Computed values

DFT-r2SCAN predicts that In(SeO$_{3}$)(OH) (P-1) has a compression modulus of 42 GPa.